crystal	space group	functional	volume per atom [Å³ per atom]
Na$_2$CrMn$_3$P$_3$	C2/c	r²SCAN	18